Crystal & Symmetry & Functional & E_form [eV atom⁻¹] \\
\hline
O7Pm2Zr2 & #40 & r2SCAN & -3.76 \\
NaPtGa2 & P-3m1 & r2SCAN+rVV10 & -0.49 \\